Calculated properties

[PBE+D4] Ga2Se3 (P6122), (0001) surface, 16.0 Å film: calculated E_g^dir = 0.979 eV; vs lab value: bulk Ga2Se3 (α, sphalerite, F-43m): smallest direct gap = 2.1 eV
[GGA-PBEsol] rhombohedral Sc2Y2AlN5 (R3m, rhombohedral), neutral Va_{Sc} defect (site 1 of 2), 30 atoms per supercell (remark: doubtful: the moment doesn't fit the electron count, so bands are partly filled on this k-mesh): calculated maximum gap around the Fermi energy = 0.750 eV, calculated E_gap (HOMO-LUMO) = 0.000 eV
[r²SCAN] tetragonal IrCoCdSi (P4mm, tetragonal), (110) facet, 6.0 Å thin film (remark: doubtful: it includes the strain energy of another functional's geometry): specific surface energy = 1.68 J/m²
[MACE-MPA-0 (machine-learned potential)] antiperovskite Ca3NBi (Pm-3m, cubic): B_0 = 51 GPa
[GGA-PBE] trigonal InGaAs2 (P3m1, trigonal), (11-20) facet, 4.2 Å thin film: nearest-neighbor distance averaged over all atoms = 2.481 Å, film thickness t from the outermost nuclear positions = 2.804 Å, separation of the closest pair of atoms = 2.432 Å
[rev-vdW-DF2] monoclinic Ti2Sn2MoSe10 (C2, monoclinic), sheet, 1L nanosheet: electronic density of states near the Fermi level (within about 0.2 eV) = 0.519 states/eV per atom
[GGA-PBE] trigonal indium antimonide (P3m1, trigonal), Pb_{In} defect, 1-in-18 replacement (remark: doubtful: it includes the strain energy of another functional's geometry): ΔE_sub = 0.68 eV
[GGA-PBE] FeB-type hafnium monosilicide (Pnma, orthorhombic), neutral Si_{i} defect, 32 atoms per supercell: electronic density of states near the Fermi level (within about 0.4 eV) = 0.345 states/eV per atom